Simulation summary

vdW-DF-C09 gives Cu$_{4}$GeSiZr$_{3}$ (P$\bar{6}$) a density of states within about 0.2 eV of the Fermi level of 0.371 states/eV per atom.

PBEsol predicts that GaHgLa (P6$_{3}$/mmc) has a density of states within about 0.2 eV of the Fermi level of 0.793 states/eV per atom, a shear modulus (Hill average) of 35.23 GPa, a Young's modulus (Hill average) of 89.77 GPa, an elastic constant C11 of 142.5 GPa, an elastic constant C12 of 45.38 GPa and an elastic constant C13 of 52.05 GPa.

SCAN gives Al$_{4}$FeIr$_{2}$ (I4/mmm) a density of states within about 0.2 eV of the Fermi level of 0.240 states/eV per atom.

optPBE-vdW gives Al$_{5}$Cr$_{2}$TaTi (Cm) a density of states within about 0.2 eV of the Fermi level of 0.609 states/eV per atom.

r2SCAN+SOC gives CIn$_{2}$Ta$_{2}$ (R$\bar{3}$m) (cell parameters taken from Zr$_{2}$In$_{2}$C) a density of states within about 0.2 eV of the Fermi level of 0.400 states/eV per atom.

PBEsol gives Ir$_{5}$MnTa$_{2}$ (Amm2) a density of states within about 0.2 eV of the Fermi level of 0.579 states/eV per atom, a spin polarisation near the Fermi level of -24.05 % and a largest spin moment on one atom of 2.221 μB.

r2SCAN gives Ir$_{7}$Ni$_{3}$ (C2/m) a density of states within about 0.2 eV of the Fermi level of 1.025 states/eV per atom, a spin polarisation near the Fermi level of -9.68 % and a largest spin moment on one atom of 0.760 μB.

PBEsol gives NiCu (Pm-3m) (on the lattice of IrCu) a density of states within about 0.2 eV of the Fermi level of 1.818 states/eV per atom, a mean Fermi velocity of 1.677 10⁵ m/s, a spin polarisation near the Fermi level of -50.49 % and a largest spin moment on one atom of 0.207 μB.

PBEsol predicts that CSiTiW (R3m) has a density of states within about 0.2 eV of the Fermi level of 0.757 states/eV per atom and a mean Fermi velocity of 3.891 10⁵ m/s.

PBEsol predicts that ordered Sn$_{0.5}$Ge$_{0.25}$Si$_{0.25}$N (I$\bar{4}$) has a density of states within about 0.2 eV of the Fermi level of 0.060 states/eV per atom.

AM05 predicts that CrV$_{3}$ (P4/nmm) has a density of states within about 0.2 eV of the Fermi level of 1.301 states/eV per atom.

r2SCAN predicts that MgPtAu6 (I4/mmm) has a density of states within about 0.2 eV of the Fermi level of 0.293 states/eV per atom, a shear modulus (Hill average) of 24.38 GPa, a Young's modulus (Hill average) of 69.37 GPa, an elastic constant C11 of 178.7 GPa, an elastic constant C12 of 133.8 GPa and an elastic constant C13 of 138.9 GPa.